* Sr2IrAgN (P4/mmm, No. 123): r²SCAN unscreened Drude plasma energy 4.69 eV, minimum unscreened plasma energy over polarizations 3.22 eV, lowest plasmon frequency 8.64 eV, plasmonic quality factor −ε_1/ε_2 at 633 nm 0.44, absorptance averaged over the solar spectrum in the opaque limit 47 %, luminous transmittance T_lum for a 10 nm thin film 43 %
* MgAgCd2 (Pmmn, No. 59): r²SCAN unscreened Drude plasma energy 7.52 eV, minimum unscreened plasma energy over polarizations 7.02 eV, lowest plasmon frequency 8.50 eV, plasmonic quality factor −ε_1/ε_2 at 633 nm 0.65, absorptance averaged over the solar spectrum in the opaque limit 23 %, luminous transmittance T_lum for a 10 nm thin film 13 %